According to r2SCAN with HSE06 band edges, a Pt-on-Li antisite in Li2Pt(IO3)6 in P3 (on the 1b lattice site, (x, y, z) = (1/3, 2/3, 0.45)) (remark: further charges may be stable) has a number of unpaired electrons in the +3 charge state of 0.00, a number of unpaired electrons in the +2 charge state of 1 and a number of unpaired electrons in the +1 charge state of 0.00.
According to HSE06 hybrid DFT, a vacancy of Si next to interstitial H in HfSiO4 in I41/amd (remark: the host may rearrange around v_Si–H_i(0); v_Si(0) can rearrange into a lower defect; v_Si can rearrange into a lower defect) has a complex binding energy for neutral pair from neutral constituents (isolated defects minus complex) of 6.57 eV.
According to r2SCAN+rVV10 with HSE06 band edges, a Se-on-Cd antisite in Cd4TeSe3 in R3m (Wyckoff site 3a, (x, y, z) = (0, 0, 0.49), atomic chemical potentials minimizing the defect formation energy) (remark: further charges may be stable) has a ΔEf(q = +2) with the Fermi energy at the VBM of 2.91 eV, a ΔEf(q = +1) with the Fermi energy at the VBM of 2.44 eV, a ΔEf(q = 0) with the Fermi energy at the VBM of 2.27 eV, a ΔEf(q = -1) with the Fermi energy at the VBM of 3.23 eV and a ΔEf(q = -2) with the Fermi energy at the VBM of 4.20 eV.
According to r2SCAN meta-GGA, a (20-21) slab of LaPd6Ga4 in P-6m2 (PdGa-terminated, with Pd beneath and, on the other side, Ga-terminated, with Pd2Ga2 beneath) has an averaged surface energy E_surf of 1.22 J/m2 and an average isotropic surface stress (positive = tensile) of 1.8 N/m.
According to r2SCAN meta-GGA, a (-113) slab of Ca4GeN4 in P-1 (CaN-terminated, with Ca3GeN3 beneath) has a theoretical electronic band gap of the surface of 0.84 eV.
According to r2SCAN meta-GGA, a self-localized electron in CaGa2O4 (calcium gallate) in P2_1/c (remark: no self-trapped carrier was found) has a trapping energy of 0.00 eV.
According to r2SCAN meta-GGA, a (101) slab of tetragonal chromium monoboride (Cr-terminated, with B and Cr beneath) has a vertical relaxation of surface chromium (negative towards the centre of the slab) of -0.06 Å.
According to r2SCAN with HSE06 band edges, a Hf interstitial in Hf2ON2 in P1 (remark: further charges may be stable) has a number of unpaired electrons in the +4 charge state of 0.00, a number of unpaired electrons in the +3 charge state of 1, a number of unpaired electrons in the +2 charge state of 0.00, a number of unpaired electrons in the +1 charge state of 1, a number of unpaired electrons in the -2 charge state of 0.00 and a number of unpaired electrons in the -3 charge state of 1.
According to r2SCAN meta-GGA, a (100) slab of CeNiAl4 in Cmcm (CeNiAl4-terminated, with CeNiAl4 beneath) has a vertical relaxation of surface nickel (negative towards the centre of the slab) of -0.13 Å and a vertical relaxation of surface cerium (negative towards the centre of the slab) of 0.16 Å.
At the r2SCAN+rVV10 with HSE06 band edges level, P on Se's site in BaSe2 in C2/c shows a zero-phonon transition energy for hole capture by the q = -1 defect of 1.23 eV, a structural relaxation energy after a defect of charge -1 captures a hole of 0.48 eV, a ⟨ħω⟩ (h⁺ capture, initial q = -1) of 20 meV, a lower limit of the Huang-Rhys parameter for hole capture at q = -1 of 23.4, a classical barrier for nonradiative hole capture in charge state -1 of 0.30 eV and a photoluminescence peak energy for radiative recombination of a valence-band hole with the defect in charge state -1 of 0.75 eV.
At the r2SCAN meta-GGA level, a (001) slab of LSO (LSO) (Lu-terminated, with O beneath) shows an occupied surface-state level above the bulk VBM of 0.31 eV, an empty surface state depth below EC of 1.11 eV and a scalar surface stress ½ Tr f (positive if tensile) of 0.5 N/m.
At the DD-RSH-CAM level, a Gd-for-Ag substitution in AgCu2NbSe4 in P-42m (remark: 4f levels left out) shows a transition level ε(2+/+) measured from the VBM of 0.87 eV, a transition level ε(2+/+) measured down from the CBM of 1.59 eV, a transition level ε(+/0) measured from the VBM of 1.46 eV, a donor ionization energy (+/0) of 1.00 eV, an acceptor ionization energy (0/-) of 2.31 eV and a transition level ε(0/-) measured down from the CBM of 0.16 eV.
According to r2SCAN+rVV10 with HSE06 band edges, a Sr-for-Au substitution in K3Au3Sb2 in R-3m (remark: further charges may be stable) has a transition level ε(+/0) measured from the VBM of 1.38 eV and a donor ionization energy (+/0) of 0.01 eV.
At the PBE0 level, a Hf-for-In substitution neighboring a Zn-on-Ga antisite in InGaZnO4 (IGZO) in P2/m (ordered alloy phase) shows a complex binding energy for (Hf_In-Zn_Ga)[+] from Hf_In[+] + Zn_Ga[0] (isolated defects minus complex) of 0.12 eV and a complex binding energy for (Hf_In-Zn_Ga)[0] from Hf_In[+] + Zn_Ga[-] (isolated defects minus complex) of 0.36 eV.
According to r2SCAN meta-GGA, a (100) slab of PdAuSe4 in P2/m (Se-terminated, with Se and PdAu beneath) has an E_surf of 0.30 J/m2.
According to r2SCAN+rVV10, Bi3GeS6 in Cmc2_1 has a total DOS at the Fermi energy calculated with SOC of 0.27 per eV per atom.
According to r2SCAN with HSE06 band edges, a Cl monovacancy in Ca(OH)Cl (calcium hydroxychloride) in P6_3mc (under the most favorable growth conditions for the defect) (remark: further charges may be stable) has a formation energy for EF in the middle of the band gap of 0.96 eV.
At the r2SCAN meta-GGA level, a F-for-O substitution neighboring a Nb-for-Hf substitution in monoclinic hafnium oxide shows a transition level ε(2+/+) measured from the VBM of 2.81 eV and a transition level ε(+/0) measured from the VBM of 3.36 eV.
At the HSE06 hybrid DFT level, a (100) slab of K2S2O8 (potassium persulfate) in P-1 (K-terminated, with O beneath, from the bulk band edges) shows an ionization potential (IP) of 7.94 eV.
At the r2SCAN with HSE06 band edges level, a Nb-for-vanadium substitution in V2O3(SeO4)2 in C2/c (remark: further charges may be stable) shows a number of unpaired electrons in the +3 charge state of 1 and a number of unpaired electrons in the 0 charge state of 0.00.
According to r2SCAN with HSE06 band edges, an O monovacancy in LiPrO2 in P2_1/c (site multiplicity 4, Wyckoff letter e, coordinates 0.07 0.63 0.8) has an emission FWHM at 300 K for hole capture in charge state +1 of 0.58 eV.
At the r2SCAN+rVV10 with HSE06 band edges level, a Ni-for-Bi substitution in BaBi2O4 in C2/m (Wyckoff site 4i, x = 0.43, y = 0, z = 0.74) shows a zero-phonon transition energy for hole capture by the q = -1 defect of 2.02 eV, a structural relaxation energy after a defect of charge -1 captures a hole of 0.97 eV, a ⟨ħω⟩ (h⁺ capture, initial q = -1) of 45 meV, a lower limit of the Huang-Rhys parameter for hole capture at q = -1 of 21.6, a classical barrier for nonradiative hole capture in charge state -1 of 0.29 eV and a photoluminescence peak energy for radiative recombination of a valence-band hole with the defect in charge state -1 of 1.05 eV.
At the HSE06 hybrid DFT level, the (100) surface of Cs2WO4 in Pnma (ending in Cs over 3 O, W and CsO, from the bulk band edges) shows an ionization potential (IP) of 7.22 eV.
According to HSE06 hybrid DFT, a (011) slab of AgAlSeS in I2_12_12_1 (S-terminated, with Al beneath, from the bulk band edges) has an ionization potential (IP) of 6.73 eV.